{"compound": "K2LiAg3V2O8", "space_group": "P-4", "system": "-1% biaxial strain in the (001) plane", "method": "DFT-r2SCAN", "electron effective mass m* [mₑ]": 0.91}
{"compound": "CsS3Cl", "space_group": "R3m", "method": "AM05", "remark": "doubtful", "electron effective mass m* [mₑ]": 4.75}
{"compound": "Mg3N2", "space_group": "P-3m1", "system": "+3% biaxial strain in the (11-20) plane, other dimensions held", "method": "TM", "electron effective mass m* [mₑ]": 0.15}
{"compound": "face-centered cubic argon", "method": "MN15-L", "electron effective mass m* [mₑ]": 0.75, "expt.": "electron mass 0.45 m_e (solid, from Wannier series of methyl iodide impurity, impurity absorption spectra)"}
{"compound": "Rb₂CsNbO₄", "space_group": "Ama2", "method": "DFT-r2SCAN", "electron effective mass m* [mₑ]": 0.56}
{"compound": "sodium indate", "space_group": "I4̄2d", "method": "r2SCAN+rVV10", "electron effective mass m* [mₑ]": 0.32}
{"compound": "magnesium boron nitride", "space_group": "P4/mmm", "method": "rSCAN", "electron effective mass m* [mₑ]": 0.30}
{"compound": "Sr₂Sc₂O₅", "space_group": "P4/mmm", "method": "v2-sregTM", "electron effective mass m* [mₑ]": 0.76}
{"compound": "cubic CsPbBr3", "space_group": "Pm-3m", "system": "-0.5% uniaxial strain along [110]", "method": "DFT-r2SCAN", "electron effective mass m* [mₑ]": 0.23}
{"compound": "LiCdBN₂", "space_group": "I4̄m2", "method": "DFT-HSE06", "electron effective mass m* [mₑ]": 0.47}
{"compound": "monoclinic aluminium niobate", "method": "DFT-r2SCAN", "remark": "doubtful", "electron effective mass m* [mₑ]": 1.35}
{"compound": "C6H12O6Re2S2", "space_group": "P-1", "system": "at 4 GPa", "method": "rVV10", "remark": "doubtful", "electron effective mass m* [mₑ]": 2.29}
{"compound": "C₄H₁₂Cl₂CoN₂₀", "space_group": "P4nc", "system": "at 8 gigapascals", "method": "vdW-DF", "electron effective mass m* [mₑ]": 1.25}
{"compound": "In2Ga2SSe3", "space_group": "Pm", "system": "-1.2% biaxial strain in the (001) plane", "method": "rev-vdW-DF2", "electron effective mass m* [mₑ]": 0.12}
{"compound": "La2TaNbO8", "space_group": "P-1", "system": "on the lattice of Lu2TaNbO8", "method": "DFT-r2SCAN", "electron effective mass m* [mₑ]": 2.38}
{"compound": "LiAgC₂N₂", "space_group": "R3̄m", "method": "DFT-PBEsol", "electron effective mass m* [mₑ]": 0.42}
{"compound": "Al₆N₅As", "space_group": "R3", "method": "AM05", "electron effective mass m* [mₑ]": 0.24}
{"compound": "K₃AsP₂", "space_group": "C2/c", "method": "LMBJ", "electron effective mass m* [mₑ]": 2.19}
{"compound": "NaSr₂Ca₂B₃N₆", "space_group": "Fmmm", "method": "revTPSS", "electron effective mass m* [mₑ]": 0.38}
{"compound": "WMoSSe3", "space_group": "P21/m", "system": "at 1.5 GPa", "method": "rev-vdW-DF2", "remark": "doubtful", "electron effective mass m* [mₑ]": 0.76}
{"compound": "SnHg2Zn2S5", "space_group": "C2221", "method": "DFT-r2SCAN", "electron effective mass m* [mₑ]": 0.55}
{"compound": "CB₄Cl₆O", "space_group": "R3m", "system": "at 0.5 gigapascals", "method": "r2SCAN+D3(BJ)", "electron effective mass m* [mₑ]": 2.99}
{"compound": "CH4N2O", "space_group": "P21212", "system": "at 2 GPa", "method": "r2SCAN+D3(BJ)", "electron effective mass m* [mₑ]": 1.60}
{"compound": "TiP2O6F2", "space_group": "P-3", "method": "mBEEF", "remark": "doubtful", "electron effective mass m* [mₑ]": 2.54}
{"compound": "MoSeTe", "space_group": "Cm", "system": "(100) biaxial strain, ε = -1%", "method": "DFT (LDA)", "remark": "doubtful", "electron effective mass m* [mₑ]": 0.49}
{"compound": "Si₂GeC₃", "space_group": "Cm", "method": "DFT-PBEsol", "remark": "doubtful", "electron effective mass m* [mₑ]": 0.40}
{"compound": "ScAlBr₆", "space_group": "Fm3̄m", "system": "lattice fixed to that of ScGaBr₆", "method": "DFT-HSE06", "electron effective mass m* [mₑ]": 0.48}
{"compound": "3R-YCuO₂", "system": "(0001) biaxial strain, ε = +1%", "method": "OFR2", "remark": "doubtful", "electron effective mass m* [mₑ]": 0.69}
{"compound": "Pb₃SnTi₂O₉", "space_group": "Pm", "method": "revTPSS", "remark": "doubtful", "electron effective mass m* [mₑ]": 3.15}
{"compound": "xenon", "space_group": "Im3̄m", "method": "HSE06+D3", "electron effective mass m* [mₑ]": 0.46}
{"compound": "ordered In₀.₅Ga₀.₅N", "space_group": "P3̄m1", "system": "lattice fixed to that of InAlN₂", "method": "OFR2", "electron effective mass m* [mₑ]": 0.10}
{"compound": "PbMg₂Se₂Te", "space_group": "Immm", "system": "uniaxially strained by +2.25% along [001], zero transverse strain", "method": "DFT-r2SCAN", "electron effective mass m* [mₑ]": 0.32}